Computed values

When an O atom (bonded to 2 In and 2 Zn; 3.58 Å from the defect) at interstitial H (charge -1; as a hydroxyl; nearest metals Zn at 2.5 Å, In at 2.6 Å, Zn at 2.6 Å, In at 3.0 Å and Zn at 3.0 Å) in reduced-density amorphous InGaZnO₄ (ρ = 4.75 g cm⁻³) is calculated with LAK on r2SCAN geometries (remark: such values missed their lab check; a learned potential made the glass; it may ionize in a larger cell; metals trap two of the electrons, and in HSE06 such forms are almost never as stable as charge +1), the C_Q (e²qQ/h) of ¹⁷O is 2.90 MHz.
We ran r2SCAN+rVV10 on a Hf atom (bonded to 4 I, and to O of the surface) of intact adsorbed HfI4 on α-quartz SiO2(0001) with 9.7 geminal silanols per nm² (coverage 0.70 per nm²) and found that its Hf-I bond length (min) is 2.69 Å, its maximum Hf–I bond length is 2.72 Å, its Hf(adsorbate)-O(surface) bond distance is 2.35 Å and its vertical offset Δz from the highest non-H atom of the pre-adsorption surface is 2.6 Å.